Computed values

| formula | system | method | remark | reaction barrier measured from the adsorbed reactant [eV] |
|---|---|---|---|---|
| Si2Cl6(ads) → 2 SiCl3(ads) on Mo3Si(110) (Si-terminated) with a preadsorbed Br coverage of 5.9 nm⁻² | surface cell area 1.35 nm² | RPBE//rev-vdW-DF2 | the layer rearranges into a higher form than its reference, and a lower one may exist; a lower path may have been missed; further bonds break past the saddle; the reactant is unbound in this method, so this means little | 3.83 |
| CH2NH2(a) → CH2(a) + NH2(a) at the Si-terminated Mo5Si3(110) surface | - | r2SCAN+rVV10//rev-vdW-DF2 | the same calculation in rev-vdW-DF2 missed its lab check | 1.16 |
| the reaction SiClI* → SiI* + Cl* on Sc/Si-terminated ScSi(010) (axes c < a < b) | - | rev-vdW-DF2 | this method missed its lab check; the saddle is mainly another motion than the bond's breaking | 0.02 |
| Hf(NH)F* dissociation into HfF* and NH* on the Hf/N-terminated HfN(100) surface | - | optB88-vdW//rev-vdW-DF2 | the same calculation in rev-vdW-DF2 missed its lab check; the saddle has no imaginary mode on a rigid slab | 2.59 |